First-principles data

rev-vdW-DF2//r2SCAN+rVV10 predicts that Mo(CO)6 adsorbed on a full inhibitor layer of CF3COOH (bound by CF3COOH + OH* → C2O2F3* + H2O; 3.4 per nm²), less one molecule per cell, on a-SiO$_2$ with a surface OH coverage of 4.1 per nm² (1.45 nm² cell) (remark: not checked against measurements; one patch of a glass that a learned potential made; the slab has a lower form) has a molecular adsorption energy (negative if bound) of -0.50 eV.

rev-vdW-DF2//r2SCAN+rVV10 predicts that MoO2Cl2 adsorbed on a full inhibitor layer of benzenethiol (bound by PhSH + OH* → C6H5S* + H2O; 2.7 per nm²) on a-Al$_2$O$_3$ with a surface OH coverage of 7.2 per nm² (1.11 nm² cell) (remark: not checked against measurements; one patch of a glass that a learned potential made; the slab has a lower form) has a molecular adsorption energy (negative if bound) of -1.02 eV.

optB88-vdW//r2SCAN+rVV10 gives H2O adsorbed on a full inhibitor layer of (dimethylamino)trimethylsilane (bound by SiMe3(NMe2) + H* → SiC3H9* + C2H7N; 2.7 per nm²) on native oxide of tungsten, modeled as amorphous WO$_3$ with 4.1 OH per nm² (1.46 nm² cell) (remark: r2SCAN+rVV10 missed its lab check on layers' densities and losses; one patch of a glass that a learned potential made) a molecular adsorption energy (negative if bound) of -0.42 eV.

rev-vdW-DF2//r2SCAN+rVV10 gives tetrakis(dimethylamido)hafnium adsorbed on a full inhibitor layer of HCOOH (bound by HCOOH → CHO2* + ½ H2; 7.6 per nm²), less one molecule per cell, on bare Ru(0001) surface (1.57 nm² cell) (remark: not checked against measurements) a molecular adsorption energy (negative if bound) of -0.77 eV.

r2SCAN+rVV10 predicts that tetrakis(tert-butoxo)hafnium adsorbed on a full inhibitor layer of acetic acid (bound by AcOH → C2H3O2* + ½ H2; 6.7 per nm²), less one molecule per cell, on bare Cu(111) (1.48 nm² cell) (remark: not checked against measurements) has a molecular adsorption energy (negative if bound) of -0.83 eV.

rev-vdW-DF2//r2SCAN+rVV10 predicts that bis(ethylbenzene)molybdenum adsorbed on (3 NH$_2$ + 1 NH$_3$) per 4 top Al atoms on AlN(0001) (1.00 nm² cell) (remark: not checked against measurements; a structure isn't fully relaxed; the polar slab has an unscreened field) has a molecular adsorption energy (negative if bound) of -0.80 eV.

r2SCAN+rVV10 predicts that dichlorobis(cyclopentadienyl)hafnium adsorbed on a full inhibitor layer of acetic acid (bound by AcOH → C2H3O2* + ½ H2; 7.4 per nm²) on bare W(110) surface (1.48 nm² cell) (remark: not checked against measurements) has a molecular adsorption energy (negative if bound) of -0.55 eV.

rev-vdW-DF2//r2SCAN+rVV10 predicts that tetrakis(dimethylamido)hafnium adsorbed on a full inhibitor layer of methanesulfonic acid (bound by MeSO3H + OH* → CH3SO3* + H2O; 4.2 per nm²) on a-HfO$_2$ with a surface OH coverage of 6.7 per nm² (1.19 nm² cell) (remark: not checked against measurements; one patch of a glass that a learned potential made) has a molecular adsorption energy (negative if bound) of -0.76 eV.

optB88-vdW//r2SCAN+rVV10 gives HfCl4 adsorbed on a full inhibitor layer of (dimethylamino)trimethylsilane (bound by SiMe3(NMe2) + H* → SiC3H9* + C2H7N; 3.4 per nm²), less one molecule per cell, on amorphous InGaZnO4 with 6.9 OH per nm² (1.16 nm² cell) (remark: not checked against measurements; it binds more strongly between the inhibitors; one patch of a glass that a learned potential made; the slab has a lower form) a molecular adsorption energy (negative if bound) of -0.65 eV.

r2SCAN+rVV10 predicts that MoO2Cl2 adsorbed on a full inhibitor layer of trimethoxy(phenyl)silane (bound by SiPh(OMe)3 → SiC9H13O3* + ½ H2; 1.3 per nm²), less one molecule per cell, on bare Mo(110) surface (1.54 nm² cell) (remark: not checked against measurements) has a molecular adsorption energy (negative if bound) of -5.49 eV.

optB88-vdW//r2SCAN+rVV10 gives MoF6 adsorbed on a full inhibitor layer of butanal (bound by butanal → C4H7O* + ½ H2; 5.6 per nm²) on TiN (100), bare (1.78 nm² cell) (remark: not checked against measurements; it binds more strongly between the inhibitors; the adsorbed precursor is ionized, so this holds only at about one per cell) a molecular adsorption energy (negative if bound) of -1.38 eV.

rev-vdW-DF2//r2SCAN+rVV10 gives MoO2Cl2 adsorbed on a full inhibitor layer of benzenethiol (bound by PhSH + NH2* → C6H5S* + NH3; 3.4 per nm²), less one molecule per cell, on amorphous Si3N4 with 4.3 NH2 and 4.3 NH per nm² (1.16 nm² cell) (remark: not checked against measurements; one patch of a glass that a learned potential made; the slab has a lower form) a molecular adsorption energy (negative if bound) of -0.86 eV.

ωB97M-V//r2SCAN+rVV10 gives BCl3 adsorbed on Si(100)-(2×1), with one Cl on each dimer atom (1.18 nm² cell) (remark: not checked against measurements) a molecular adsorption energy (negative if bound) of -0.29 eV.

optB88-vdW//r2SCAN+rVV10 gives tricarbonyl(trimethylenemethane)ruthenium adsorbed on a full inhibitor layer of trimethoxy(propyl)silane (bound by Si(nPr)(OMe)3 → SiC5H13O2* + CH3O*; 1.3 per nm²) on pristine C54-TiSi$_2$(001) (1.57 nm² cell) (remark: not checked against measurements; the slab has a lower form) a molecular adsorption energy (negative if bound) of -0.89 eV.

optB88-vdW//r2SCAN+rVV10 gives tricarbonyl(trimethylenemethane)ruthenium adsorbed on a full inhibitor layer of acetic acid (bound by AcOH → C2H3O2* + ½ H2; 6.8 per nm²) on bare Co(0001) surface (1.47 nm² cell) (remark: not checked against measurements) a molecular adsorption energy (negative if bound) of -0.58 eV.

optB88-vdW//r2SCAN+rVV10 gives tetrakis(dimethylamido)hafnium adsorbed on a full inhibitor layer of 3-hexyne (bound by hexyne + H* → C6H11*; 2.7 per nm²), less one molecule per cell, on a-TiO$_2$ with a surface OH coverage of 4.1 per nm² (1.46 nm² cell) (remark: not checked against measurements; it binds more strongly between the inhibitors; one patch of a glass that a learned potential made) a molecular adsorption energy (negative if bound) of -1.13 eV.